{"formula": "Ni2SnSb", "sg": "P-6m2", "case": "+0.75% biaxial strain in the (11-20) plane", "xc": "r2SCAN", "reflectance at 589 nm [%]": 53.26, "refractive index at 589 nm": 2.611, "extinction coefficient at 589 nm": 3.050, "refractive index at 193 nm": 1.102, "extinction coefficient at 193 nm": 2.101}
{"formula": "BiO6PbSbSr", "sg": "F-43m", "xc": "PBEsol", "formation energy [eV per atom]": -1.65}
{"formula": "AlPt3", "sg": "Pm-3m", "case": "(111) biaxial strain, ε∥ = +2%, ε⊥ = 0", "xc": "AM05", "density of states within about 0.2 eV of the Fermi level [states/eV per atom]": 0.727, "mean Fermi velocity [10⁵ m/s]": 3.731}
{"formula": "LaFeGa5", "sg": "P4/mmm", "xc": "PET-OMat-S (machine-learned potential)", "remark": "not the ground state", "elastic constant C44 [GPa]": 53.76, "Poisson's ratio (Hill average)": 0.222, "longitudinal speed of sound in a polycrystal [km/s]": 4.547, "transverse speed of sound in a polycrystal [km/s]": 2.718, "elastic Debye temperature [K]": 335.0}
{"formula": "Ba3N3W", "sg": "Cmcm", "xc": "PBEsol", "density of states within about 0.4 eV of the Fermi level [states/eV per atom]": 0.376}
{"formula": "Ag", "sg": "Im-3m", "case": "under uniaxial strain of +1.2% in the [001] direction", "xc": "r²SCAN+D3(BJ)", "density of states within about 0.2 eV of the Fermi level [states/eV per atom]": 0.268, "mean Fermi velocity [10⁵ m/s]": 14.44, "energy relative to the unstrained cell [meV/atom]": -1.349, "uniaxial stress, positive in tension [GPa]": -1.286}
{"formula": "CuF6Si", "sg": "R-3", "xc": "PBEsol", "volume [Å³ per atom]": 11.1}
{"formula": "InN5Sc4", "sg": "I4/m", "case": "(001) biaxial strain, ε = -1.5%", "xc": "optB88-vdW", "mean electron effective mass [electron masses]": 0.52}
{"formula": "AsBi3Ga4", "sg": "R3m", "xc": "r2SCAN", "density of states within about 0.2 eV of the Fermi level [states/eV per atom]": 0.077}
{"formula": "CsMoSeO6", "sg": "P312", "xc": "SOGGA", "formation energy [eV per atom]": -1.48}
{"formula": "CuPt", "sg": "Pmma", "xc": "PBEsol", "volume [Å³ per atom]": 13.3}
{"formula": "S4Se6V5", "sg": "P3m1", "case": "under uniaxial strain of -1.2% in the [1-100] direction", "xc": "r²SCAN+D3(BJ)", "volume [Å³ per atom]": 18.4}
{"formula": "Fe4GaZn", "sg": "C2/m", "case": "spin-parallel state", "xc": "LDA (VWN)", "calculated band gap [eV]": 0.00}
{"formula": "Mg2TiSiN4", "sg": "Pmn21", "case": "+1.5% biaxial strain in the (001) plane, other dimensions held", "xc": "HSE06", "calculated smallest direct gap [eV]": 4.296, "energy relative to the unstrained cell [meV/atom]": 6.195, "mean in-plane stress, positive in tension [GPa]": 5.967}
{"formula": "HfTi2Cr2N5", "sg": "R3m", "case": "+2.4% biaxial strain in the (0001) plane, other dimensions held", "xc": "HSE12", "net magnetic moment [μB per atom]": 0.55}
{"formula": "Ba2F12HfZr", "sg": "C222", "xc": "HSE06", "calculated band gap [eV]": 8.86}